Calculated properties

amorphous In-Ga-Zn oxide (In:Ga:Zn = 2:3:1), In atom (neighbours O at 2.06, 2.17, 2.18, 2.27, 2.30 and 2.45 Å; nearest metal Zn at 2.99 Å; 5.89 Å from the defect) at an O vacancy (charge +1; the missing O was bonded to 2 In and 1 Ga; nearest metals In at 2.3 Å, In at 2.4 Å, Ga at 2.9 Å, In at 3.0 Å and Zn at 3.4 Å); LAK on r2SCAN geometries (remark: not checked against measurements; a learned potential made the glass; it may ionize in a larger cell; the isotropic part lacks core polarization; this form is never the stable one in HSE06); A_iso(¹¹⁵In): 124 MHz; smallest-magnitude principal value of the ¹¹⁵In hyperfine tensor: 123 MHz; intermediate-magnitude principal value of the ¹¹⁵In hyperfine tensor: 124 MHz; ¹¹⁵In hyperfine interaction along the principal axis of strongest coupling: 126 MHz